Computed values

germanium carbide (GeC) (Cm), +2.4% axial strain in the [010] direction by PBE → average volume per atom 13.0 Å³ per atom
SnGeSi4 (P3m1), +1.5% uniaxial strain along [1-100] by MACE-MPA-0 (machine-learned potential) → ΔE vs. the undeformed cell 1.511 meV/atom, applied uniaxial stress (σ > 0 for tension) 1.397 GPa
Re1 S4 Ta1, sheet by PBEsol → electron affinity χ 4.52 eV
iron diantimonide (FeSb2) (Pnnm) by PBEsol (remark: doubtful) → electronic DOS in a window of about ±0.2 eV centered on the Fermi energy 0.455 states/eV per atom
ordered Mg0.5Zn0.5O (P-4m2), -0.8% biaxial strain parallel to (110) by PBE+D3(BJ) → average volume per atom 11.9 Å³ per atom
ε-dititanium nitride by PBE → lowest optical phonon frequency at Γ (imaginary shown as negative) 75.24 cm⁻¹
Li1 S2 Sb1 (C2/c) by r²SCAN → formation energy from the elements -0.79 eV per atom
Ga2 Pd2 Sr1 (I4/mmm) by PBE → B_0 63 GPa
Y2InN3 (P-3m1), +2% uniaxial strain along [0001] by PET-OMAD-S (machine-learned potential) → ΔE vs. the undeformed cell 4.366 meV/atom, applied uniaxial stress (σ > 0 for tension) 5.190 GPa
LuCrGe2 (Cmcm) by PBEsol → average volume per atom 18.4 Å³ per atom
Ba3 O9 Sn2 Zr1 (P-3m1) by PBE → single-crystal elastic constant C33 256.3 GPa, single-crystal elastic constant C44 89.10 GPa
YGa3Al2N6 (P3m1) by LDA → hole effective mass (harmonic mean over directions) 0.843 m₀
Ba2 Ir1 O6 Ta1 (P4/mmm), +4.5% biaxial strain parallel to (001) by WC → electronic DOS in a window of about ±0.2 eV centered on the Fermi energy 0.416 states/eV per atom
Ba1 Ca1 O6 Ta2 (I-42m) by PBEsol → electronic DOS in a window of about ±0.2 eV centered on the Fermi energy 0.238 states/eV per atom
ordered Al0.75In0.25N (Cm) by PBEsol → electron effective mass 0.24 m₀
C1 Si3 (P-4m2) by GFN1-xTB (tight binding) (remark: without LO-TO splitting) → highest Γ-point phonon frequency 523 cm⁻¹
Zn3Se2Te (P-3m1) by PBE → electronic DOS in a window of about ±0.2 eV centered on the Fermi energy 0.257 states/eV per atom
ordered InP0.5As0.5 (P-4m2) by PBEsol → formation energy from the elements -0.21 eV per atom
titanium orthosilicate (TiSiO4) (F-43m) by LDA → electron effective mass 3.48 m₀
ordered Mg0.375Zn0.625O (Cm), -1% axial strain in the [100] direction by PBEsol → largest O–ligand distance in the first coordination shell 1.995 Å, average transverse strain 0.331 %
ordered Hg0.5Mg0.5S (P3m1), -2% axial strain in the [0001] direction by PBE0@PBE → calculated smallest direct gap 2.367 eV
As1 Ga2 In1 P2 (Imm2) by PBEsol → B_0 73 GPa
y-yttrium pyrosilicate, -1% axial strain in the [100] direction by PBEsol → largest O–ligand distance in the first coordination shell 1.689 Å, average transverse strain 0.312 %
C1 Hf2 N3 Ta2 (P-6m2), lattice parameters set to Ta2Nb2CN3 values by PBE (remark: doubtful) → electronic DOS in a window of about ±0.2 eV centered on the Fermi energy 0.327 states/eV per atom